Computed values

Compound & Case & Functional & Remark & Energy barrier for the surface reaction from the adsorbed initial state [eV] & E$_{a}$ of the reverse step, with the products adsorbed apart as the reference [eV] & E$_{TS}$ relative to the gas-phase reactant [eV] \\
\hline
Cl loss from SiHCl$_{3}$* to give SiHCl$_{2}$* and Cl* on the Si-terminated (10$\bar{1}$2) facet of TaSi$_{2}$ already carrying 11.8 Si adatoms per nm² & 1.53 nm² cell & optB88-vdW//rev-vdW-DF2 & the same calculation in rev-vdW-DF2 missed its lab check on clean surfaces' barriers & 0.59 & 1.63 & -0.02 \\